DFT results

Crystal  Space group  Case  Method  Remark  Smallest-magnitude principal value of the ¹⁷O hyperfine tensor [MHz]  ¹⁷O principal hyperfine coupling constant (middle by magnitude) [MHz]  ¹⁷O HFC principal value Aii (greatest in magnitude) [MHz]  Core contribution to the ¹⁷O Fermi contact term [MHz]
α-Al2O3  R-3c  Ir on Al's site, charge -1, spin 1/2, about C1 symmetry, nucleus: O with 3 Al at 1.77 to 1.89 Å and 1 Ir at 2.20 Å, 2.2 Å from the atom with the most spin  DFT-HSE06  -  -85.8  -85.9  -135  11.9
monoclinic HfO2  -  copper-zirconium pair (Cu_i–Zr_Hf), charge +2, spin 1/2, about C1 symmetry, nucleus: O with 1 Cu at 1.91 Å, 2 Hf at 2.15 to 2.18 Å and 1 Zr at 2.23 Å, 1.91 Å from the atom with the most spin  DFT-HSE06  -  -23.6  -23.9  -72.6  12.9
alpha-quartz O2Si  P3_221  tin-tin pair (Sn_Si–Sn_Si), charge -1, spin 1/2, about C1 symmetry, nucleus: O with 1 Si at 1.59 Å and 1 Sn at 1.95 Å, 3.04 Å from the atom with the most spin  DFT-HSE06  a lower, rearranged state exists  -17.4  -17.6  -23.3  0.85